Mg2Zn2S3Se (R3m), In substituting for Zn (next to 4 S), 1 in 8 by HISS -> calculated gap between filled and empty levels 0.000 eV
chalcopyrite AgInTe2, germanium dopant on an indium site, 25% Ge doping by WC -> calculated gap between filled and empty levels 0.000 eV